Within r2SCAN meta-GGA, a Zn atom (with a share of the trapped electrons; neighbours O at 1.97, 2.26, 2.29 and 2.47 Å; nearest metal In at 2.60 Å; 1.82 Å from the defect) at an O vacancy (charge 0; the missing O was bonded to 2 In, 1 Ga and 1 Zn; nearest metals Zn at 1.8 Å, In at 1.9 Å, In at 2.7 Å, Ga at 3.3 Å and Ga at 3.5 Å) in InGaZnO4 quenched into the amorphous state at 270 K ps⁻¹ (remark: not checked against measurements; a learned potential made the glass; includes a lasting rearrangement of the glass; with the core hole its sign may differ) is found to have an initial-state Zn 1s binding-energy shift (relative to its element's mean in the defect-free film) of 0.87 eV and an initial-state Zn 1s binding-energy shift (relative to the same atom without the defect) of 0.46 eV.